Calculated properties

- Sn<sub>2</sub>AuAg<sub>7</sub>Sb<sub>2</sub> [#42]: rMS-RPBEl (remark: doubtful: it includes the strain energy of another functional's geometry) energy of mixing ΔE<sub>mix</sub> (reference states: Ag<sub>4</sub>SnSb and Au<sub>4</sub>SnSb, both in space group P4mm) -3.463 meV/atom
- SnAu<sub>2</sub>Ag<sub>2</sub>Sb [#99]: HISS (remark: doubtful: the cell and its end members may not have kept one structure) energy of mixing ΔE<sub>mix</sub> (reference states: Ag<sub>4</sub>SnSb and Au<sub>4</sub>SnSb, both in space group P4mm) -48.08 meV/atom